Simulation summary

We ran harmonic transition-state theory on r2SCAN+rVV10//rev-vdW-DF2 on Al–H bond cleavage in adsorbed AlH on Cu(111), leaving Al* and H* (remark: the same calculation in rev-vdW-DF2 missed its lab check on barriers) and found that its log10 kf(200 °C) in s⁻¹ is 7.3, its log10 kf(300 °C) in s⁻¹ is 8.3, its log10 kf(400 °C) in s⁻¹ is 9.0 and its log10 of the reverse rate constant in s⁻¹ at 300 °C, per site at unit coverages is 10.4. We ran harmonic transition-state theory on optB88-vdW//rev-vdW-DF2 on the reaction MoF6* + SiH3* → MoF5* + SiH3F* on Si-terminated tetragonal MoSi2(112) (remark: the same calculation in rev-vdW-DF2 missed its lab check on barriers; the saddle is only one stage's, and another may be higher; DFT didn't follow the whole path) and found that its log10 of the site-normalized forward rate constant in s⁻¹ at unit coverages, 200 °C is -5.1, its log10 of the site-normalized forward rate constant in s⁻¹ at unit coverages, 300 °C is -2.0, its log10 of the site-normalized forward rate constant in s⁻¹ at unit coverages, 400 °C is 0.1 and its log10 of the reverse rate constant in s⁻¹ at 300 °C, per site at unit coverages is -1.6.